We ran rev-vdW-DF2 on the band of the rock of CH3 bonded to C (mixed with the C-C stretch of CH3 bonded to C; the 2nd highest in wavenumber of 3 such; one mode per cell) at the reacting site after the step O-H* + SiMe3(OEt) → O-SiMe2(OEt)* + CH4 on amorphous SiO2 with 4.1 OH per nm² (1.5 nm² cell) (remark: not checked against measurements; one small patch, and a learned potential made the glass; the product may have lower forms) and found that its infrared intensity (per cell, field normal to the surface) is 110 km/mol.